First-principles data

When Ga6Cr4Se15 [Cm] is calculated with DFT-r2SCAN, the elastic stiffness constant C11 is 70.0 GPa, the elastic stiffness constant C12 is 26.5 GPa, the elastic stiffness constant C13 is 22.0 GPa, the elastic stiffness constant C22 is 105 GPa, the elastic stiffness constant C23 is 28.2 GPa and the elastic stiffness constant C33 is 92.7 GPa.
We ran DFT-r2SCAN on monoclinic bismuth scandate (BiScO3) [#14] and found that its elastic stiffness constant C46 is -9.3 GPa.
When tetragonal La2Ni4Ga3Al intermetallic [#115] is calculated with DFT-r2SCAN, the elastic stiffness constant C11 is 161 GPa, the elastic stiffness constant C12 is 64.8 GPa, the elastic stiffness constant C13 is 91.1 GPa, the elastic stiffness constant C33 is 131 GPa, the elastic stiffness constant C44 is 5.2 GPa and the elastic stiffness constant C66 is -0.4 GPa.
When monoclinic La6Ge2PS3 [#12] is calculated with r2SCAN+rVV10, the elastic stiffness constant C46 is -9.0 GPa.